Simulation summary

We ran r²SCAN+rVV10 with HSE06 band edges on a F dopant on a S site in InSbS3 (space group Pnma, no. 62) (direct coordinates 0.31 0.25 0.21, Wyckoff symbol 4c) (remark: further charges may be stable) and found that its emission width at 300 K (hole capture at charge -1) is 0.44 eV.

We ran r²SCAN on a (001)-oriented MgRuO4 surface (space group Pnc2, no. 30) (2 O termination above Mg) and found that its work function is 5.17 eV.